DFT results

crystal & case & functional & remark & result \\
\hline
gaseous Mg(SMe)2 & name: bis(methanethiolato)magnesium & CCSD(T)//ωB97X-D3(BJ) & not checked against measurements & vertical IP 8.83 eV; adiabatic ionization energy (AIE) 8.55 eV; vertical electron affinity 0.16 eV; electron affinity (adiabatic) 0.92 eV; first VDE of the corresponding monoanion 1.59 eV \\
cubic SrSi$_{2}$ & r2SCAN structure & r2SCAN + Boltzmann transport with a constant mean free path & this method missed its lab check; its Fermi surface is small, so slight doping could change this greatly; it has a gap, or nearly one, in some functional, so may be no metal & n$_{H}$(295 K) from the magnitude of the mean Hall coefficient 0.0264 ×10²² cm⁻³; ratio of Hall mobility to mean free path (in nm) at 295 K 8.60 cm2/V·s \\
B4 ZnO & Cu–vacancy defect pair (CuZn–VZn), charge -2, spin 1/2, about Cs symmetry, nucleus: O with 1 Cu at 1.92 Å and 3 Zn at 1.94 to 1.98 Å, 1.92 Å from the atom with the most spin & HSE06 & - & ¹⁷O HFC principal value A$_{ii}$ (lowest in magnitude) -4.65 MHz; principal component of A(¹⁷O) with the second-largest magnitude -5.07 MHz; largest-magnitude principal value of the ¹⁷O hyperfine tensor -26.6 MHz; core-polarisation term of the isotropic ¹⁷O HFCC 5.14 MHz \\
amorphous SiO$_{2}$ slab carrying 4.1 F atoms per nm² of surface & etch step (*O)2SiF2 + COF2(g) → (*O)SiF3 + *OCOF (COF2 breaking the Si-O back bond), at the Si that starts bonded to F at 1.56, F at 1.58, O at 1.60 and O at 1.61 Å, whose 1.61 Å bond breaks, 1.45 nm² cell & r2SCAN+rVV10 & one patch of a glass that a learned potential made; one site of one small amorphous model; the surface is metastable, as it has a lower form & Si–F distance of the newly created bond at the product geometry 1.57 angstrom; O–C distance of the newly created bond at the product geometry 1.34 angstrom \\